Computed values

[r2SCAN] AgSe2 [Pnnm, #58]: electrons per atom (filled shells, Ag 4d) = 9.7, band centre from the Fermi level (filled shells, Ag 4d) = -4.24 eV, electrons per atom (filled shells, Se 4p) = 4.4, band centre from the Fermi level (filled shells, Se 4p) = -3.49 eV
[r2SCAN] ZrPdAgAl [F-43m]: electrons per atom (filled shells, Al 3p) = 2.6, band centre from the Fermi level (filled shells, Al 3p) = -2.89 eV
[r2SCAN] LaBi2O4F [P4/mmm]: electrons per atom (filled shells, La 5d) = 1.1, band centre from the valence band top (filled shells, La 5d) = -2.49 eV, electrons per atom (filled shells, La 4f) = 0.2, band centre from the valence band top (filled shells, La 4f) = -1.23 eV, electrons per atom (filled shells, Bi 6s) = 1.7, band centre from the valence band top (filled shells, Bi 6s) = -8.07 eV
[r2SCAN+rVV10] CaB2N2H10 [C2, #5]: electrons per atom (filled shells, B 2p) = 2.4, band centre from the valence band top (filled shells, B 2p) = -3.10 eV, electrons per atom (filled shells, N 2p) = 4.3, band centre from the valence band top (filled shells, N 2p) = -3.94 eV, electrons per atom (filled shells, H 1s) = 0.8, band centre from the valence band top (filled shells, H 1s) = -4.16 eV
[r2SCAN+rVV10] AlHCl4 [C2/c, #15]: electrons per atom (filled shells, Al 3p) = 1.5, electrons per atom (filled shells, H 1s) = 0.5, band centre from the valence band top (filled shells, H 1s) = -5.19 eV, electrons per atom (filled shells, Cl 3p) = 5.4, band centre from the valence band top (filled shells, Cl 3p) = -1.65 eV
[r2SCAN+rVV10] NH4OCN [P4/nmm, #129]: electrons per atom (filled shells, N 2p) = 4.1, band centre from the valence band top (filled shells, N 2p) = -4.54 eV
[r2SCAN] ordered Ba0.0625Sr0.9375 [P4/mmm, #123]: electrons per atom (filled shells, Ba 5p) = 6.0, band centre from the Fermi level (filled shells, Ba 5p) = -14.76 eV
[r2SCAN+U+rVV10] K2Mn3Br8 [C2/m]: electrons per atom (filled shells, K 3p) = 6.0, band centre from the valence band top (filled shells, K 3p) = -12.42 eV, electrons per atom (filled shells, Mn 3d) = 5.2, band centre from the valence band top (filled shells, Mn 3d) = -3.18 eV, electrons per atom (filled shells, Br 4p) = 5.6, band centre from the valence band top (filled shells, Br 4p) = -1.91 eV